Compound & Space group & System & Theory & Remark & Result \\
\hline
gas-phase ligand-exchange reaction SiH$_{3}$N(CH$_{3}$)$_{2}$ + AlI$_{3}$ → SiH$_{2}$IN(CH$_{3}$)$_{2}$ + AlHI$_{2}$ & - & - & ωB97M-V//ωB97X-D3(BJ) & - & Eckart tunneling factor at the highest transition state (100 °C) 1; Eckart tunneling factor at the highest transition state (200 °C) 1; Eckart tunneling factor at the highest transition state (300 °C) 1; Eckart tunneling factor at the highest transition state (400 °C) 1 \\
Mo(CO)* dissociation to Mo* + CO* over Si-terminated Mo$_{5}$Si$_{3}$(110) & - & - & harmonic transition-state theory on r2SCAN+rVV10//rev-vdW-DF2 & the same calculation in rev-vdW-DF2 missed its lab check on barriers & log10 of the forward rate constant in s⁻¹ (200 °C) -4.0; log10 of the forward rate constant in s⁻¹ (300 °C) -0.9; log10 of the forward rate constant in s⁻¹ (400 °C) 1.2; log10 of the backward rate constant in s⁻¹ (300 °C, per site at unit coverages) 5.9 \\
wurtzite GaN with 16.7% Zn and 16.7% Si on the cation sublattice & - & stress-free, one quasi-random Ga32Zn8Si8N48 cell, single domain & r2SCAN+rVV10 & - & clamped-ion piezoelectric constant e33 -0.84 C/m²; internal-strain part of the piezoelectric constant e33 1.58 C/m²; clamped-ion elastic constant C33 483 GPa \\
Si$_{2}$ON$_{2}$ & Cmc2$_{1}$ & boron substitutional on oxygen (BO), with the pure elements as reservoirs & HSE06 hybrid DFT & not checked against measurements & formation energy with Fermi level at valence band top (charge -2) 17.81 eV \\
Mo$_{3}$Si & Pm$\bar{3}$n & self-supporting film (orientation (110), thickness 0.43 nm), 5 atomic layers, both faces Si-terminated & PBEsol + non-self-consistent spin-orbit coupling on rescaled r2SCAN geometries & - & density of states at the Fermi level 0.664 states/(eV atom) \\
GeH$_{4}$ + N$_{2}$H$_{4}$ → GeH$_{3}$NHNH$_{2}$ + H$_{2}$ (gas-phase protonolysis) & - & - & ωB97X-D3(BJ) & - & reaction entropy at 298 K and 1 bar -13.5 J/(mol K); zero-point contribution to the reaction enthalpy -17.5 kJ/mol \\
wurtzite Al0.75Sc0.25N with Ti on 12.5% of the cation sites and compensating vacancies on 4.17% of the cation sites & - & stress-free, one quasi-random Al28Sc12Ti6N48 cell & r2SCAN+rVV10 & this method missed its lab check & optical permittivity perpendicular to c 5.39; optical permittivity along c 5.78 \\
GeSi$_{3}$ & P$\bar{4}$m2 & oxygen substitutional on germanium (OGe), an ordered alloy, in the growth that favours it most, with chemical potentials relative to the elements of -4.53 eV for O and 0 eV for Ge & r2SCAN with HSE06 band edges & the defect may not keep this charge in a larger cell; not checked against measurements & formation energy with Fermi level at valence band top (charge +1) 4.69 eV; formation energy with Fermi level at valence band top (charge -2) 6.17 eV \\
the gas-phase dissociative ionization e⁻ + TiMeF → TiMe + F⁺ + 2 e⁻ & - & - & B2GP-PLYP-D3(BJ)//ωB97X-D3(BJ) & not checked against measurements & thermochemical threshold energy at 0 K 23.79 eV \\
electron-attachment-induced dissociation of gaseous VO into O⁻ and a neutral vanadium atom & - & - & CCSD(T)//ωB97X-D3(BJ) & not checked against measurements; some of this molecule's thresholds have a large triples correction; a ground state's spin is unsure & thermochemical threshold energy at 0 K 5.10 eV \\
Si0.5Ge0.5(100)-(2×1), with one Cl on each dimer atom & - & reaction SiH3Me → SiH2Me* + H* (SiH3Me = methylsilane), 1.22 nm² cell, gas at 10 Pa & transition-state theory on optB88-vdW//r2SCAN+rVV10 & r2SCAN+rVV10 missed its lab check on sticking probabilities; one random arrangement of the alloy; the product can fall back, so it assumes a further step that takes 1 s; with estimated vibrations & log10 of the net rate per site in s⁻¹, ignoring competing reactions (150 °C) -17.4; log10 of the net rate per site in s⁻¹, ignoring competing reactions (250 °C) -16.2; log10 of the net rate per site in s⁻¹, ignoring competing reactions (350 °C) -15.6; log10 of the net rate per site in s⁻¹, ignoring competing reactions (450 °C) -15.2 \\
amorphous Si3N4 with 4.3 NH2 and 4.3 NH per nm² & - & H2 adsorbed on a full inhibitor layer of acetylacetone (enol) (bound by Hacac + NH2* → C5H7O2* + NH3; 3.4 per nm²), 1.16 nm² cell & r2SCAN+rVV10 & this method missed its lab check on layers' densities and losses; one patch of a glass that a learned potential made; the slab has a lower form & molecular adsorption energy (negative if bound) -0.07 eV \\